Simulation summary

When NaLiSrSiO4 (I-4) is calculated with evGW0@r²SCAN, the calculated E_gap is 7.5 eV. When Y3CuSnS7 (P6_3) (+3% biaxial strain in the (0001) plane, other dimensions held) is calculated with HSE06, the calculated E_gap is 2.6 eV. When AuAgZnIn (F-43m) is calculated with r2SCAN, the calculated E_gap is 0.0 eV. When Ba3SSe2 (Immm) is calculated with evGW0@r²SCAN, the calculated E_gap is 3.4 eV.